crystal & symmetry & case & functional & remark & result & experiment \\
\hline
monoclinic Ga$_4$ScAlN$_6$ & Cm, No. 8 & - & PBE & - & volumetric mass density 5.004 g/cm3; average nearest-neighbor distance 1.956 angstrom; cell parameter a 11.90 angstrom; unit cell dimension b 3.251 angstrom; c lattice constant 7.705 angstrom; ∠(a, c) of the conventional cell 104.5 deg & - \\
(010)-oriented monoclinic Al$_3$PAs$_2$ surface & Cc, No. 9 & d$_{slab}$ = 11.9 Å & SCAN & - & ionization potential (IP) 5.7 eV & - \\
α-SnO & P4/nmm & sheet, 3 layers & PBE+D3(BJ) & - & ionization potential (IP) 4.3 eV & SnO (P4/nmm): ionisation energy = 4.65 eV (film, p-type, measured in air, photoelectron spectroscopy in air) \\
(11$\bar{2}$0)-oriented hexagonal HfMoN$_2$ surface & P$\bar{6}$m2, No. 187 & d$_{slab}$ = 3.6 Å & PBE & - & mean density of states in a window of roughly ±0.2 eV centred on E$_F$ 0.648 states/eV per atom & - \\
(10$\bar{1}$0)-oriented wurtzite InN surface & P6$_3$mc, No. 186 & d$_{slab}$ = 6.1 Å & PBE & - & ionization potential (IP) 5.0 eV & - \\
Zn2PBr & P2 & - & PBEsol & - & E$_{form}$ -0.4 eV per atom & - \\
Co3ZnF8 & P2/m & - & HSEsol & - & total magnetic moment per atom 0.8 μ_B/atom & - \\
rhombohedral BiSbSeTe$_2$ & R3m, No. 160 & - & r2SCAN+D4 & - & E$_{form}$ -0.3 eV per atom & - \\
HfTaC2 & R-3m & neutral Ta-on-Hf antisite, 28-atom cell & PBE & - & mean density of states in a window of roughly ±0.4 eV centred on E$_F$ 0.278 states/eV per atom & - \\
orthorhombic SrSnS$_3$ & Pnma, No. 62 & neutral Sn vacancy (VSn), 40-atom cell, chemical potentials of the pure elements & PBE & doubtful: it includes the strain energy of another functional's geometry & ΔE$_f$ 3.3 eV & - \\
trigonal Ga$_2$AlP$_3$ & P3m1, No. 156 & S replacing P (SP) (site 3 of 6), 16.7% S substitution & LDA & - & calculated HOMO-LUMO gap 0.000 eV & - \\
Mg3ZnO4 & Cmmm & - & WC & - & E$_{form}$ -2.5 eV per atom & - \\
tetragonal Sr$_2$CuO$_2$I$_2$ & I4/mmm, No. 139 & - & PBE+D3(BJ) & - & E$_{form}$ -1.9 eV per atom & - \\
Sn2S3Te & R-3m & - & PBEsol & - & cell parameter a 7.725 angstrom; c lattice constant 17.76 angstrom & - \\
hexagonal Ti$_2$TaAlC$_2$ & P6$_3$/mmc, No. 194 & Mg replacing Ti (MgTi), 25% Mg substitution & PBEsol & - & mean density of states in a window of roughly ±0.4 eV centred on E$_F$ 0.430 states/eV per atom & - \\
(010)-oriented monoclinic MgZnO$_2$ surface & Cm, No. 8 & d$_{slab}$ = 8.1 Å & LDA & - & electron affinity χ 3.8 eV & - \\